{"compound": "bare Ru(0001)", "system": "C atom (in C2H5Ga; bonded to 2 H, C and Ga) of reacted GaEt3 (split into C2H5Ga (on Ru) and 2 × C2H5 (on Ru)), coverage 0.99 per nm²", "method": "r²SCAN ΔSCF on r²SCAN+rVV10 geometries", "remark": "not checked against measurements; other products may be lower", "core-level C 1s binding-energy shift (relative to C bonded to 2 H, C and Ga in gaseous GaEt3, after adding the adsorbate-free surface's work function) [eV]": -0.67, "initial-state part of the C 1s shift (relative to C bonded to 2 H, C and Ga in gaseous GaEt3, after adding the adsorbate-free surface's work function) [eV]": 1.42, "final-state (screening) part of the C 1s shift (relative to C bonded to 2 H, C and Ga in gaseous GaEt3, after adding the adsorbate-free surface's work function) [eV]": -2.09}
{"compound": "α-cristobalite SiO2 (101) with a trimethylsiloxy grafting density of 2.4 nm⁻² and a surface OH density of 2.4 nm⁻²", "system": "C atom (in a molecule with no bond to the surface; bonded to 3 H and C; 3.3 Å above the adsorbate-free surface's top heavy atom) of intact adsorbed acetylacetone (enol), 0.61 nm⁻² coverage", "method": "r²SCAN ΔSCF on r²SCAN+rVV10 geometries", "remark": "not checked against measurements; one of several forms of this termination; at best metastable, as a reacted form is lower", "core-level C 1s binding-energy shift (relative to C bonded to 3 H and C in gaseous Hacac, 1.49 Å from its heavy neighbour) [eV]": -0.13, "initial-state part of the C 1s shift (relative to C bonded to 3 H and C in gaseous Hacac, 1.49 Å from its heavy neighbour) [eV]": 0.48, "final-state (screening) part of the C 1s shift (relative to C bonded to 3 H and C in gaseous Hacac, 1.49 Å from its heavy neighbour) [eV]": -0.61}
{"compound": "monoclinic HfO2(-111) hydroxylated to 2.3 bridged and 2.3 terminal OH groups/nm²", "system": "C atom (bonded to 2 H, O and C) of intact adsorbed BuOH, 0.76 nm⁻² coverage", "method": "r²SCAN ΔSCF on r²SCAN+rVV10 geometries", "remark": "not checked against measurements", "core-level C 1s binding-energy shift (relative to C bonded to 2 H, O and C in gaseous BuOH) [eV]": -0.26, "initial-state part of the C 1s shift (relative to C bonded to 2 H, O and C in gaseous BuOH) [eV]": 1.00, "final-state (screening) part of the C 1s shift (relative to C bonded to 2 H, O and C in gaseous BuOH) [eV]": -1.26}